According to DFT (PBEsol), Sc2SiTe [R-3m, no. 166] ((10-10) plane strained biaxially by +2%) has a min. optical phonon freq. at Γ (imag. as negative) of 134.4 cm-1.